First-principles data

According to r2SCAN+rVV10, the band of the Si-O stretch of OH bonded to Hf and Si (one mode per cell) at the reacting site before the step O-HfBr3* + NH3 → O-HfBr2(NH2)* + HBr (earlier: HfBr4 binds at O-H and loses Br as HBr) on α-cristobalite SiO2(101) with 4.9 single silanols per nm² (1.6 nm² cell) has a mean length of the stretching bonds of 1.677 Å and a Cartesian force constant between the bond's two atoms (along the bond) of 18.4 eV/Å².